First-principles data

At the PBEsol ΔSCF on r2SCAN+rVV10 geometries level, a surface Mo atom (bonded to 10 Mo, and to Si of the adsorbate; level with the adsorbate-free surface's top heavy atom) beside reacted SiMe3Cl (split into C3H9Si (on Mo) and Cl (on Mo)) on adsorbate-free Mo (110) facet (coverage = 0.89/nm2) (remark: its lab check passed, but had no case like this; other products may be lower) shows a Mo 3d5/2 core-level binding energy relative to E_F (calibrated against one experimental peak) of 227.62 eV and a Mo 3d5/2 binding energy shift relative to the substrate peak of -0.28 eV.